Simulation summary

Formula & System & Method & Sheet deformation energy [eV] \\
\hline
Li/1H-TaS$_2$ monolayer with one upper-face S monovacancy (one Li atom, no substrate) & TS for passing through the sheet & rev-vdW-DF2 & 1.56 \\
one Li atom on free-standing pristine monolayer GaSe & at the transition state for passing through & r2SCAN+rVV10 & 1.23 \\
single Pb atom on freestanding pristine monolayer 1T-PtSe$_2$ & TS for passing through the sheet & r2SCAN+rVV10 & 6.55 \\
single Na atom on freestanding pristine monolayer 1T-PtSe$_2$ & TS for passing through the sheet & r2SCAN+rVV10 & 4.41 \\